Crystal	Symmetry	Case	Method	Remark	Result
HfTiN	Cmmm	(010) surface, 14.9 Å film	AM05	doubtful: it includes the strain energy of another functional's geometry	E_surf 3.0 J/m2
rhombohedral Ga2CaAs2	#166	(11-20)-oriented surface, d_slab = 8.1 Å	r²SCAN	-	EA 3.4 eV
tetragonal Zn2Mg2BaSi3	#115	neutral Si-on-Mg antisite defect, relative to the pure elements, supercell of 32 atoms	AM05	doubtful: it includes the strain energy of another functional's geometry	formation energy 0.5 eV
Zn2SnGeN4	Pc	C substituting for N (site 3 of 4), 12.5% C	PBE	-	a-axis lattice constant 5.448 angstrom; b lattice parameter 6.687 angstrom; unit-cell parameter c 5.692 angstrom; ⟨dNN⟩ (dopant site, 4-fold coordination) 2.066 angstrom; relative variation of the volume per atom 1.027 %